[PBEsol on rescaled r2SCAN geometries] OsSi in Pm-3m, free-standing (100) slab, 3.09 nm thick,, 21 atomic layers, Si-terminated on both sides, T = 300 K, transport along [011] (remark: not checked against measurements; functionals differ widely on its moments): ballistic conductance per width (Fermi level shifted by -0.2 eV) = 22.3 G₀/nm, ballistic conductance per width (Fermi level shifted by -0.1 eV) = 21.4 G₀/nm, ballistic conductance per width (Fermi level shifted by +0.1 eV) = 18.5 G₀/nm, ballistic conductance per width (Fermi level shifted by +0.2 eV) = 18.3 G₀/nm
[r2SCAN] Ni2Al3 in P-3m1, free-standing (11-20) slab, 0.2 nm thick,, 1 atom thick, at 300 K, current in the [1-100] direction (remark: not checked against measurements): ballistic conductance per width = 3.09 G₀/nm, ballistic conductance per cross-sectional area = 1.20 ×10¹⁵ S/m², ratio to the bulk's ballistic conductance per area = 2.08, ratio to the bulk's conductivity (at the same constant relaxation time) = 1.38
[PBEsol on rescaled r2SCAN geometries] HfN in Fm-3m, free-standing (110) slab, 0.48 nm thick,, 3-atomic-layer film with current flowing along [1-10] at 300 K (remark: not checked against measurements): ballistic conductance per width = 7.05 G₀/nm, ballistic conductance per cross-sectional area = 1.15 ×10¹⁵ S/m², ratio to the bulk's ballistic conductance per area = 0.982, ratio to the bulk's conductivity (at the same constant relaxation time) = 0.547, share of the ballistic conductance in the majority spin channel = 62 %
[r2SCAN] NbSi2 in P6222, free-standing (10-11) slab, 1.13 nm thick,, 29 atomic layers, symmetric Si termination, as-cut d12 = 0.67 Å to the subsurface Si layer, T = 300 K, I ∥ [1-210] (remark: not checked against measurements; partly reconstructed from the ideal cut): ballistic conductance per width (Fermi level shifted by -0.2 eV) = 2.18 G₀/nm, ballistic conductance per width (Fermi level shifted by -0.1 eV) = 2.00 G₀/nm, ballistic conductance per width (Fermi level shifted by +0.1 eV) = 2.78 G₀/nm, ballistic conductance per width (Fermi level shifted by +0.2 eV) = 2.75 G₀/nm